DFT results

According to Boltzmann equation in the hybrid HSE06, with La's mass set to 88.9, LaMoO3 in Pnma (temperature: 300, mass of: La, mass: 88.9) has a mean width of the phonons, as a share of their frequency, at 300 K by the Boltzmann equation in HSE06, with one element's mass changed of 2.15 %, a share of the lattice thermal conductivity that is tunnelling between modes at 300 K by the Boltzmann equation in HSE06, with one element's mass changed of 7.59 %, a share of the heat-carrying phonons' scattering that is by four-phonon collisions at 300 K by the Boltzmann equation in HSE06, with one element's mass changed of 7.2 % and a free path beyond which half of the heat is carried at 300 K by the Boltzmann equation in HSE06, with one element's mass changed of 29.8 nm. According to Boltzmann equation in the hybrid HSE06, with K's mass set to 7, K2Fe4O7 in P-31m (temperature: 300, mass of: K, mass: 7.0) has a mean width of the phonons, as a share of their frequency, at 300 K by the Boltzmann equation in HSE06, with one element's mass changed of 3.02 %, a share of the lattice thermal conductivity that is tunnelling between modes at 300 K by the Boltzmann equation in HSE06, with one element's mass changed of 9.54 %, a share of the heat-carrying phonons' scattering that is by four-phonon collisions at 300 K by the Boltzmann equation in HSE06, with one element's mass changed of 9.1 % and a free path beyond which half of the heat is carried at 300 K by the Boltzmann equation in HSE06, with one element's mass changed of 33.8 nm. At the Boltzmann equation in the hybrid HSE06, with Mn's mass set to 112.4 level, Cd2 Mn1 Te3 in #156 (temperature: 300, mass of: Mn, mass: 112.4) shows a mean width of the phonons, as a share of their frequency, at 300 K by the Boltzmann equation in HSE06, with one element's mass changed of 1.98 %, a share of the lattice thermal conductivity that is tunnelling between modes at 300 K by the Boltzmann equation in HSE06, with one element's mass changed of 1.44 %, a share of the heat-carrying phonons' scattering that is by four-phonon collisions at 300 K by the Boltzmann equation in HSE06, with one element's mass changed of 25.1 % and a free path beyond which half of the heat is carried at 300 K by the Boltzmann equation in HSE06, with one element's mass changed of 158.7 nm. According to Boltzmann equation in the hybrid HSE06, with Mg's mass set to 112.4, Mg1 Mn1 Te2 in #115 (temperature: 300, mass of: Mg, mass: 112.4) has a mean width of the phonons, as a share of their frequency, at 300 K by the Boltzmann equation in HSE06, with one element's mass changed of 1.17 %, a share of the lattice thermal conductivity that is tunnelling between modes at 300 K by the Boltzmann equation in HSE06, with one element's mass changed of 0.47 %, a share of the heat-carrying phonons' scattering that is by four-phonon collisions at 300 K by the Boltzmann equation in HSE06, with one element's mass changed of 19.6 % and a free path beyond which half of the heat is carried at 300 K by the Boltzmann equation in HSE06, with one element's mass changed of 187.6 nm. At the Boltzmann equation in the hybrid HSE06, with Cu's mass set to 16 level, SrCu3Mn4O12 in Im-3 (temperature: 300, mass of: Cu, mass: 16.0) shows a mean width of the phonons, as a share of their frequency, at 300 K by the Boltzmann equation in HSE06, with one element's mass changed of 0.89 % and a share of the heat-carrying phonons' scattering that is by four-phonon collisions at 300 K by the Boltzmann equation in HSE06, with one element's mass changed of 3.1 %. According to Boltzmann equation in the hybrid HSE06, with Ba's mass set to 87.6, Ba1 Cu2 O10 Pt1 Sr2 Y2 in #8 (temperature: 300, mass of: Ba, mass: 87.6) has a mean width of the phonons, as a share of their frequency, at 300 K by the Boltzmann equation in HSE06, with one element's mass changed of 4.05 %, a share of the lattice thermal conductivity that is tunnelling between modes at 300 K by the Boltzmann equation in HSE06, with one element's mass changed of 25.06 %, a share of the heat-carrying phonons' scattering that is by four-phonon collisions at 300 K by the Boltzmann equation in HSE06, with one element's mass changed of 13.2 % and a free path beyond which half of the heat is carried at 300 K by the Boltzmann equation in HSE06, with one element's mass changed of 10.0 nm. According to Boltzmann equation in the hybrid HSE06, with O's mass set to 50.9, O1 V1 in #59 (temperature: 300, mass of: O, mass: 50.9) has a mean width of the phonons, as a share of their frequency, at 300 K by the Boltzmann equation in HSE06, with one element's mass changed of 0.39 %, a share of the lattice thermal conductivity that is tunnelling between modes at 300 K by the Boltzmann equation in HSE06, with one element's mass changed of 0.29 %, a share of the heat-carrying phonons' scattering that is by four-phonon collisions at 300 K by the Boltzmann equation in HSE06, with one element's mass changed of 14.7 % and a free path beyond which half of the heat is carried at 300 K by the Boltzmann equation in HSE06, with one element's mass changed of 36.1 nm. At the Boltzmann equation in the hybrid HSE06, with Mg's mass set to 137 level, Mg1 Ni4 O8 in #166 (temperature: 300, mass of: Mg, mass: 137.0) shows a mean width of the phonons, as a share of their frequency, at 300 K by the Boltzmann equation in HSE06, with one element's mass changed of 0.80 %, a share of the lattice thermal conductivity that is tunnelling between modes at 300 K by the Boltzmann equation in HSE06, with one element's mass changed of 2.00 %, a share of the heat-carrying phonons' scattering that is by four-phonon collisions at 300 K by the Boltzmann equation in HSE06, with one element's mass changed of 5.0 % and a free path beyond which half of the heat is carried at 300 K by the Boltzmann equation in HSE06, with one element's mass changed of 31.1 nm. According to Boltzmann equation in the hybrid HSE06, with Bi's mass set to 127.6, Ga2BiP in I-42d (temperature: 300, grain: 20, mass of: Bi, mass: 127.6) has a mean width of the phonons, as a share of their frequency, at 300 K by the Boltzmann equation in HSE06, with one element's mass changed of 0.50 %, a share of the lattice thermal conductivity that is tunnelling between modes at 300 K by the Boltzmann equation in HSE06, with one element's mass changed of 0.67 %, a share of the heat-carrying phonons' scattering that is by four-phonon collisions at 300 K by the Boltzmann equation in HSE06, with one element's mass changed of 15.5 % and a free path beyond which half of the heat is carried at 300 K by the Boltzmann equation in HSE06, with one element's mass changed of 209.6 nm. At the Boltzmann equation in the hybrid HSE06, with Sr's mass set to 40.1 level, O8 Ru3 Sr2 in #12 (temperature: 300, mass of: Sr, mass: 40.1) shows a mean width of the phonons, as a share of their frequency, at 300 K by the Boltzmann equation in HSE06, with one element's mass changed of 1.46 %, a share of the lattice thermal conductivity that is tunnelling between modes at 300 K by the Boltzmann equation in HSE06, with one element's mass changed of 3.67 %, a share of the heat-carrying phonons' scattering that is by four-phonon collisions at 300 K by the Boltzmann equation in HSE06, with one element's mass changed of 3.0 % and a free path beyond which half of the heat is carried at 300 K by the Boltzmann equation in HSE06, with one element's mass changed of 36.5 nm.